Crystal  Symmetry  Case  Method  Remark  Result
monoclinic HfO2  P21/c  Ti on Hf's site next to interstitial O, charge -1, spin 1/2, about C1 symmetry, nucleus: Hf with 8 O at 2.05 to 2.33 Å, 2.12 Å from the atom with the most spin  PBEsol on HSE06 geometries  this charge is never the stable one  net spin on the atom (in its Voronoi cell) -0.010 electrons
amorphous ternary oxide containing gallium and zinc in a mole ratio of 1 to 2  -  O atom (neighbours Ga at 1.88 Å (which has 4 O), Zn at 1.90 Å (3 O), Zn at 1.94 Å (4 O), Zn at 2.31 Å (5 O); 2.48 Å from the defect) at an O vacancy holding one H (charge +1; as H on metal; the missing O was bonded to 1 Ga and 2 Zn; nearest metals Ga at 1.7 Å, Zn at 2.0 Å, Zn at 2.1 Å, Ga at 3.0 Å and Zn at 3.4 Å)  r²SCAN ΔSCF  not checked against measurements; a learned potential made the glass; without the cell's charged background, about 0.2 eV higher per unit of positive charge  core-level O 1s binding-energy shift (relative to its element's mean in the defect-free film) 0.32 eV